DFT results

antifluorite dilithium telluride, +1.2% uniaxial strain along [111]; GLLB-SC; harmonic average of the effective mass of holes over crystal directions: 0.529 mₑ